{"compound": "syngenite (K2Ca(SO4)2·H2O)", "method": "r2SCAN with spin–orbit coupling", "VB spin splitting [meV]": 0.00, "valence-band spin-splitting coefficient α [eV Å]": 0.00, "spin-splitting energy ΔE (CB) [meV]": 0.00, "k-linear conduction-band spin-splitting coefficient [eV Å]": 0.00}